We ran r²SCAN on BiCa6In5 [Cmmm, No. 65] and found that its real part of the dielectric constant at a wavelength of 633 nm is -9.0 and its dielectric loss factor ε″ at 633 nm wavelength is 12. When MgSc5Se8 [F-43m] is calculated with r2SCAN+rVV10, the real part of the dielectric constant at a wavelength of 633 nm is 7.1 and the dielectric loss factor ε″ at 633 nm wavelength is 0.06.